Calculated properties

hexagonal cobalt (Co) (space group P6_3/mmc), self-supporting film (orientation (0001), thickness 1.19 nm), slab of 6 atomic layers, ordered F adlayer (9.6 atoms/nm²) on the top surface / r2SCAN on rescaled PBEsol geometries (remark: not checked against measurements) / energy of adsorption per fluorine atom from 1/2 F2, negative when bound, neglecting zero-point vibrations: -3.50 eV
hexagonal tantalum nitride (TaN) (space group P-6m2), self-supporting film (orientation (0001), thickness 1.3 nm), 9 atomic layers, Ta-terminated on both sides, ordered F adlayer of 6.7 atoms/nm² on the top surface / PBEsol on rescaled r2SCAN geometries (remark: not checked against measurements) / energy of adsorption per fluorine atom from 1/2 F2, negative when bound, neglecting zero-point vibrations: -4.90 eV